Computed values

Within r²SCAN, MoOsRe₂ [Pmm2] is found to have a volumetric mass density of 18.54 g cm⁻³, an energy above the lowest-energy combination of other phases of 130 meV/atom, a cohesive energy of 7.14 eV atom⁻¹ and a density of states at the Fermi level of 0.82 per eV per atom.
Within HSE06, Al₁₄H₆MgN₂O₃₀ [R-3] is found to have a computed bandgap of 2.9 eV.